compound  symmetry  case  theory  surface energy [J/m^2]
Ga₂Al₃P₂As₃ (100)  Imm2  d_slab = 6.0 Å  PET-OMat-S (machine-learned potential)  0.8
HfZrNbN₃ (110)  I4mm  d_slab = 8.9 Å  GGA-PBEsol  1.6